Computed values

Calculations on (CH₃)₃CN/Mo(111) (supercell area of 1.55 nm²) with optB88-vdW//rev-vdW-DF2 (remark: not checked against measurements) yield an integral formation energy per adsorbate at 0.6 nm⁻² coverage, vs. CH₄(g), NH₃(g) and H₂(g) of 1.34 eV, an integral formation energy per adsorbate at 1.3 nm⁻² coverage, vs. CH₄(g), NH₃(g) and H₂(g) of 1.33 eV, an integral formation energy per adsorbate at 1.9 nm⁻² coverage, vs. CH₄(g), NH₃(g) and H₂(g) of 1.31 eV, an integral formation energy per adsorbate at 2.6 nm⁻² coverage, vs. CH₄(g), NH₃(g) and H₂(g) of 1.36 eV, an integral formation energy per adsorbate at 3.2 nm⁻² coverage, vs. CH₄(g), NH₃(g) and H₂(g) of 1.44 eV and an integral formation energy per adsorbate at 3.9 nm⁻² coverage, vs. CH₄(g), NH₃(g) and H₂(g) of 1.70 eV.

Calculations on the Ir(211) surface with a layer of adsorbed MeCp ligands (supercell area of 1.82 nm²) with r²SCAN+rVV10//rev-vdW-DF2 (remark: not checked against measurements) yield an integral formation energy per adsorbate at 0.5 nm⁻², CH₄(g)/H₂(g) references of 3.98 eV, an integral formation energy per adsorbate at 1.1 nm⁻², CH₄(g)/H₂(g) references of 4.02 eV, an integral formation energy per adsorbate at 1.6 nm⁻², CH₄(g)/H₂(g) references of 4.16 eV, an integral formation energy per adsorbate at 2.2 nm⁻², CH₄(g)/H₂(g) references of 4.26 eV, an integral formation energy per adsorbate at 2.7 nm⁻², CH₄(g)/H₂(g) references of 4.69 eV and an integral formation energy per adsorbate at 3.3 nm⁻², CH₄(g)/H₂(g) references of 5.13 eV.